formula; space group; system; functional; remark; result
TaNbN; P4/nmm; -; DFT-PBEsol; -; "DOS within ~0.2 eV of E_F 0.544 states/eV per atom; G_Hill 121.7 GPa; E_VRH 318.0 GPa; C11 464.2 GPa; C12 182.2 GPa; C13 187.6 GPa"
AlB2-type zirconium boride; -; biaxial ε_∥ = -1.6%, (11-20) plane; DFT-PBEsol; -; "DOS within ~0.2 eV of E_F 0.100 states/eV per atom; direction-averaged Drude plasma frequency 4.481 eV; direction-averaged resistivity scaling figure of merit (ρ_0λ) 22.96 10⁻¹⁶ Ω m²; total energy per atom referenced to zero strain 10.27 meV atom⁻¹; mean in-plane stress (negative in compression) -10.58 GPa"
hcp cadmium metal; -; -; RPBE; -; DOS within ~0.2 eV of E_F 0.272 states/eV per atom
C15 Rh2Y; -; -; WC; -; DOS within ~0.2 eV of E_F 0.554 states/eV per atom
cubic SnAg3; Pm-3m; -; DFT (LDA); -; DOS within ~0.2 eV of E_F 0.285 states/eV per atom
SbB3N4; P-43m; -; DFT (r2SCAN); -; DOS within ~0.2 eV of E_F 0.357 states/eV per atom
B2 HfRu; Pm-3m; -; DFT (r2SCAN); -; "DOS within ~0.2 eV of E_F 0.173 states/eV per atom; ⟨v_F⟩ 6.980 10⁵ m/s"
A15 IrNb3; -; -; DFT (r2SCAN); -; DOS within ~0.2 eV of E_F 0.556 states/eV per atom
trigonal GaAg3; P-3m1; -; optB86b-vdW; -; "DOS within ~0.2 eV of E_F 0.286 states/eV per atom; ⟨v_F⟩ 10.67 10⁵ m/s"
B2 cobalt monoaluminide; -; -; DFT-PBE; -; "DOS within ~0.2 eV of E_F 0.398 states/eV per atom; ⟨v_F⟩ 2.922 10⁵ m/s; direction-averaged Drude plasma frequency 4.002 eV; direction-averaged resistivity scaling figure of merit (ρ_0λ) 17.21 10⁻¹⁶ Ω m²"
α-diplatinum silicide; -; biaxial ε_∥ = -3%, (001) plane; revPBE; -; "DOS within ~0.2 eV of E_F 0.254 states/eV per atom; ⟨v_F⟩ 11.24 10⁵ m/s; total energy per atom referenced to zero strain 32.05 meV atom⁻¹; mean in-plane stress (negative in compression) -10.78 GPa"
Ru5Rh; R32; -; DFT-PBEsol; -; "DOS within ~0.2 eV of E_F 0.876 states/eV per atom; direction-averaged Drude plasma frequency 7.212 eV; basal-plane Drude plasma energy ħω_p 6.758 eV; ω_p ∥ c 8.043 eV; direction-averaged resistivity scaling figure of merit (ρ_0λ) 5.678 10⁻¹⁶ Ω m²; basal-plane ρλ 6.677 10⁻¹⁶ Ω m²"
rock-salt hafnium monoboride; -; -; DFT-PBE; -; "DOS within ~0.2 eV of E_F 0.555 states/eV per atom; ⟨v_F⟩ 6.758 10⁵ m/s; G_Hill 88.28 GPa; E_VRH 226.3 GPa; C11 397.0 GPa; C12 61.01 GPa"
cubic niobium(IV) carbide; -; under uniaxial strain of +2.4% in the [110] direction; RPBE; -; "DOS within ~0.2 eV of E_F 0.386 states/eV per atom; ⟨v_F⟩ 7.719 10⁵ m/s; direction-averaged Drude plasma frequency 7.287 eV; direction-averaged resistivity scaling figure of merit (ρ_0λ) 7.342 10⁻¹⁶ Ω m²; total energy per atom referenced to zero strain 9.331 meV atom⁻¹; σ (uniaxial, tension positive) 10.69 GPa"
cubic ZnCuN; F-43m; -; WC; -; "DOS within ~0.2 eV of E_F 0.153 states/eV per atom; ⟨v_F⟩ 2.385 10⁵ m/s"
tetragonal Al3Cu; I4/mmm; -; DFT-PBE; -; "DOS within ~0.2 eV of E_F 0.359 states/eV per atom; ⟨v_F⟩ 11.98 10⁵ m/s"
L21 AlCu2Ti; -; under an applied pressure of 4 GPa; DFT (r2SCAN); -; "DOS within ~0.2 eV of E_F 0.396 states/eV per atom; ⟨v_F⟩ 5.296 10⁵ m/s"
hexagonal AuLaGe; P6_3mc; under an applied pressure of 0.5 GPa; DFT (LDA); doubtful; DOS within ~0.2 eV of E_F 0.293 states/eV per atom
AuIn2; Fm-3m; -; PW91; -; "DOS within ~0.2 eV of E_F 0.348 states/eV per atom; ⟨v_F⟩ 11.33 10⁵ m/s"
rhombohedral ordered AlP0.25Sb0.75; R3m; cell parameters taken from Al4PAs3; DFT-PBEsol; -; DOS within ~0.2 eV of E_F 0.055 states/eV per atom
fluorite-type lutetium dihydride; Fm-3m; -; WC; -; "DOS within ~0.2 eV of E_F 0.191 states/eV per atom; ⟨v_F⟩ 7.218 10⁵ m/s"
tetragonal Os2YSi2; I4/mmm; -; DFT (r2SCAN); -; "DOS within ~0.2 eV of E_F 0.537 states/eV per atom; direction-averaged Drude plasma frequency 4.766 eV; basal-plane Drude plasma energy ħω_p 4.356 eV; ω_p ∥ c 5.496 eV; direction-averaged resistivity scaling figure of merit (ρ_0λ) 12.08 10⁻¹⁶ Ω m²; basal-plane ρλ 14.15 10⁻¹⁶ Ω m²"
gray tin (elemental tin); -; biaxial ε_∥ = +0.75%, (110) plane; MS2; -; DOS within ~0.2 eV of E_F 0.050 states/eV per atom
tetragonal AgAl; P4/nmm; -; SCAN; -; "DOS within ~0.2 eV of E_F 0.367 states/eV per atom; ⟨v_F⟩ 9.168 10⁵ m/s"
FeSi-type AlPt; -; under an applied pressure of 1.5 GPa; DFT-PBEsol; -; DOS within ~0.2 eV of E_F 0.163 states/eV per atom
C15 Rh2La; Fd-3m; -; DFT-PBE; -; DOS within ~0.2 eV of E_F 0.471 states/eV per atom
trigonal VHf2N3; P-3m1; -; DFT-PBEsol; doubtful; "DOS within ~0.2 eV of E_F 0.482 states/eV per atom; G_Hill 168.7 GPa; E_VRH 423.0 GPa; C11 488.2 GPa; C12 154.0 GPa; C13 208.3 GPa"
rhombohedral WVZrC2; R3m; -; DFT-PBEsol; -; "DOS within ~0.2 eV of E_F 0.331 states/eV per atom; G_Hill 140.9 GPa; E_VRH 354.4 GPa; C11 440.5 GPa; C12 104.5 GPa; C13 163.1 GPa"
AlCu3; Pmmm; on the lattice of NiCu3; DFT (r2SCAN); -; "DOS within ~0.2 eV of E_F 0.266 states/eV per atom; direction-averaged Drude plasma frequency 8.909 eV; direction-averaged resistivity scaling figure of merit (ρ_0λ) 7.138 10⁻¹⁶ Ω m²"
hexagonal ordered W0.5Mo0.5N; P-6m2; -; r2SCAN+SOC; -; DOS within ~0.2 eV of E_F 0.421 states/eV per atom
elemental silver; -; -; WC; doubtful; DOS within ~0.2 eV of E_F 0.259 states/eV per atom
cubic LiSr; Pm-3m; -; DFT (LDA); -; "DOS within ~0.2 eV of E_F 1.065 states/eV per atom; ⟨v_F⟩ 4.497 10⁵ m/s"